First-principles data

DD-PBE0 on HSE06 geometries predicts that substitutional Pd on the Ti site (Pd$_{Ti}$) in tetragonal STO in I4/mcm (charge -1, spin 1/2, about C1 symmetry) (remark: some of the distortion may be the host's own) has a sum of O atomic spin populations of 0.30 electrons, a sum of Pd atomic spin populations of 0.61 electrons, a sum of Sr atomic spin populations of -0.01 electrons and a sum of Ti atomic spin populations of 0.09 electrons.
DD-PBE0 on HSE06 geometries gives substitutional S on the O site neighboring a missing Zn atom (S$_{O}$–V$_{Zn}$) in zinc oxide (charge +1, spin 1/2, about C1 symmetry) a sum of O atomic spin populations of 0.45 electrons, a sum of S atomic spin populations of 0.46 electrons and a sum of Zn atomic spin populations of 0.09 electrons.